[HSE06 on r2SCAN geometries] low-density a-InGaZnO4 (ρ = 5.53 g/cm³), In atom (with a share of the trapped electrons; neighbours O at 2.14, 2.21, 2.23 and 2.29 Å; nearest metal Zn at 2.57 Å; 1.68 Å from the defect) at an O vacancy (charge 0; the missing O was bonded to 3 In and 1 Zn; nearest metals In at 1.7 Å, Zn at 2.0 Å, In at 2.5 Å, In at 2.9 Å and In at 2.9 Å) (remark: such values missed their lab check, which had only other elements; a learned potential made the glass): ¹¹⁵In quadrupolar coupling constant C_Q = -210 MHz, electric field gradient asymmetry parameter = 0.78